{"formula": "bare Rh(111) slab", "case": "Cl atom (bonded to W) of intact adsorbed WOCl4, surface concentration Γ = 1.01 nm⁻²", "xc": "r2SCAN ΔSCF on r2SCAN+rVV10 geometries", "remark": "not checked against measurements; partly dissociated, with a bond stretched by over 18%; at best metastable, as a reacted form is lower", "Cl 2p3/2 BE shift, initial-state part (adsorbate-free surface WF added, reference: Cl bonded to W in gas-phase WOCl₄) [eV]": -0.87}
{"formula": "clean NiAl(110)", "case": "Cl atom (bonded to W) of intact adsorbed WOCl4, surface concentration Γ = 1.08 nm⁻²", "xc": "r2SCAN ΔSCF on r2SCAN+rVV10 geometries", "remark": "not checked against measurements; partly dissociated, with a bond stretched by over 18%", "Cl 2p3/2 BE shift, initial-state part (adsorbate-free surface WF added, reference: Cl bonded to W in gas-phase WOCl₄) [eV]": -1.23}
{"formula": "bare Cu(100) slab", "case": "Cl atom (bonded to Mo) of intact adsorbed MoO2Cl2, surface concentration Γ = 0.99 nm⁻²", "xc": "r2SCAN ΔSCF on r2SCAN+rVV10 geometries", "remark": "not checked against measurements; at best metastable, as a reacted form is lower", "Cl 2p3/2 BE shift, initial-state part (adsorbate-free surface WF added, reference: Cl bonded to Mo in gas-phase MoO₂Cl₂) [eV]": -1.15}
{"formula": "pristine hexagonal La₂O₃(0001)", "case": "Cl atom (bonded to Hf) of intact adsorbed HfCl4, surface concentration Γ = 0.83 nm⁻²", "xc": "r2SCAN ΔSCF on r2SCAN+rVV10 geometries", "remark": "not checked against measurements", "initial-state contribution to the chlorine 2p3/2 chemical shift from chlorine bonded to hafnium in HfCl₄ vapour [eV]": -1.81}
{"formula": "clean TiN(100)", "case": "Cl atom (in Cl3Si; bonded to Si) of the adsorbed product of the step SiCl3* → SiCl2* + Cl* (earlier: Si2Cl6 dissociates at its bond to SiCl3; SiCl3 = trichlorosilyl), surface concentration Γ = 0.86 nm⁻²", "xc": "r2SCAN ΔSCF on r2SCAN+rVV10 geometries", "remark": "not checked against measurements; the program warned about the relaxation's electronic state; the product may have lower forms", "Cl 2p3/2 BE shift, initial-state part (adsorbate-free surface WF added, reference: Cl bonded to Si in gas-phase Si₂Cl₆) [eV]": -2.21}